* intermediate of HCl-mediated W-N bond scission in WO$_2$(OH)-NHWO$_2$OH (cluster model of the surface oxide on W nitride) in water, 3 further explicit waters, etchant at 1 mol/L, its parts already together, a path on which the metal first binds the new group; at this point: with the bond whole and a new group other than water on the metal: B3LYP-D4/C-PCM W-N distance (bond to the leaving group) 2.102 Å, W-Cl distance (new bond) 2.398 Å, angle between the new bond and the bond to the leaving group 154 degrees